Calculated properties

Within optPBE-vdW, trigonal Pt2ZrS2Te4 (P3m1) (at 0.5 GPa) is found to have a density of states within about 0.2 eV of the Fermi level of 0.457 states/eV per atom.